{"formula": "antiparallel SnSe2 bilayer at the midpoint of the sliding path from AbC AcB to AbC BaC", "case": "stacking written from the bottom layer up, anion sites capitalized, field D/ε0 applied normal to the layers, positive toward the top, no relaxation in the field", "xc": "rev-vdW-DF2", "remark": "not checked against measurements", "stacking energy with respect to AbC AcB at 2 V/nm [meV per unit cell]": 26.25}
{"formula": "antiparallel SnS2 bilayer at the midpoint of the sliding path from AbC AcB to AbC BaC", "case": "stacking written from the bottom layer up, anion sites capitalized, field D/ε0 applied normal to the layers, positive toward the top, no relaxation in the field", "xc": "DFT (LDA)", "remark": "not checked against measurements", "stacking energy with respect to AbC AcB at 2 V/nm [meV per unit cell]": 22.42}
{"formula": "an antiparallel bilayer of PtSe2 midway between AbC AcB and AbC BaC stacking", "case": "sites lettered from the bottom, anions in capitals, in an applied vertical field D/ε0, positive upward, atoms held fixed", "xc": "rev-vdW-DF2", "remark": "not checked against measurements", "stacking energy with respect to AbC AcB at 2 V/nm [meV per unit cell]": 31.42}
{"formula": "antiparallel ZrSe2 bilayer at the midpoint of the sliding path from AbC AcB to AbC BaC", "case": "stacking written from the bottom layer up, anion sites capitalized, field D/ε0 applied normal to the layers, positive toward the top, no relaxation in the field", "xc": "r2SCAN+rVV10", "remark": "not checked against measurements", "stacking energy with respect to AbC AcB at 2 V/nm [meV per unit cell]": 13.87}
{"formula": "antiparallel PtS2 bilayer at the midpoint of the sliding path from AbC AcB to AbC BaC", "case": "stacking written from the bottom layer up, anion sites capitalized, field D/ε0 applied normal to the layers, positive toward the top, no relaxation in the field", "xc": "r2SCAN+rVV10", "remark": "not checked against measurements", "stacking energy with respect to AbC AcB at 2 V/nm [meV per unit cell]": 23.48}